Computed values

Within r2SCAN+rVV10, the (001) surface of TaNbB in Cmcm is found to have a specific surface energy of 3.32 J/m^2.
Within r2SCAN, ScIrO4 in P21/c is found to have a bulk modulus B of 193 GPa.
Within r2SCAN, garnet-type La3Sc2Ga3O12 is found to have a mass density of 5.67 g/cm^3, an E_compound − E_competing phases of -36 meV/atom and a cohesion energy of 6.35 eV atom⁻¹.
Ca5VO6 in C2/m was studied in r2SCAN+U, where its rigidity modulus equals 85 GPa and its modulus of elasticity in tension equals 208 GPa.